DFT results

Q: What does DFT (r2SCAN) give for amorphous silicon aluminum oxynitride (Al/(Si+Al) = 0.41, N/(N+O) = 0.51) (remark: a learned potential made the glass)?
A: The ε(0) is 7.42.

Task: estimate the DFT (r2SCAN) result for a-Ge$_{0.51}$Nb$_{0.49}$O$_{2.245}$ (remark: a learned potential made the glass).
Answer: ε(0) 8.96

Task: estimate the DFT (r2SCAN) result for amorphous Hf44Zr11Te45 oxide (remark: a learned potential made the glass).
Answer: ε(0) 17.5

Q: What does DFT (r2SCAN) give for amorphous Hf41Al23Lu21La15 oxide (remark: a learned potential made the glass)?
A: The ε(0) is 17.5.

Task: estimate the DFT (r2SCAN) result for a-In$_{0.65}$Ge$_{0.22}$Hf$_{0.13}$O$_{1.675}$ (remark: a learned potential made the glass).
Answer: ε(0) 15.8

Task: estimate the DFT (r2SCAN) result for a-HfZrO$_x$ (Hf:Zr = 93:7) (remark: a learned potential made the glass).
Answer: ε(0) 19.9

Task: estimate the DFT (r2SCAN) result for a-Ge$_{0.18}$Si$_{0.3}$Te$_{0.36}$Se$_{0.16}$ (remark: a learned potential made the glass).
Answer: ε(0) 12.8

Task: estimate the DFT (r2SCAN) result for amorphous Al50Zn39B11 oxide (remark: a learned potential made the glass).
Answer: ε(0) 8.81